KGeAs [P6<sub>3</sub>mc]
functional: r2SCAN+rVV10
hole mass (in the ab plane): 1.5 m_e
hole mass (along c): 0.15 m_e

YMnInTe<sub>3</sub> [P2<sub>1</sub>/m]
functional: r2SCAN+rVV10
hole mass (at 5° from a): 0.24 m_e
hole mass (along b): 0.30 m_e
hole mass (at 5° from the normal to the ab plane): 3.7 m_e

Li<sub>4</sub>(OH)<sub>3</sub>Br [P2<sub>1</sub>/m]
functional: r2SCAN meta-GGA
hole mass (at 14° from the normal to the bc plane): 8.6 m_e
hole mass (along b): 9.5 m_e
hole mass (at 14° from c): 9.5 m_e

Sr<sub>2</sub>NiRhO<sub>6</sub> [P2<sub>1</sub>/c]
functional: r2SCAN+U
hole mass (at 5° from the normal to the ab plane): 1.7 m_e
hole mass (at 5° from a): 8.4 m_e
hole mass (along b): 17 m_e